Calculated properties

PBEsol+D3 gives Ga3Al5PAs7 (R3m) a calculated smallest direct gap of 1.218 eV.